Simulation summary

Formula & System & Functional & Remark & ω_harm [cm-1] \\
\hline
amorphous SiO2 surface model (OH coverage = 4.1 nm⁻²) & gain peak (mostly the O-H stretch of weakly hydrogen-bonded OH bonded to Hf and Si) in the infrared difference spectrum (after less before, reacting groups only, field normal to the surface, 20 cm-1 line width) of the step O-H* + O-Hf(OMe)3* → (O)2Hf(OMe)2* + MeOH (earlier: Hf(OMe)4 monomer binds at O-H and loses OMe as MeOH), cell area 1.5 nm² & r2SCAN+rVV10 & such values missed their lab check in r2SCAN+rVV10; one small patch, and a learned potential made the glass; the product may have lower forms & 3715 \\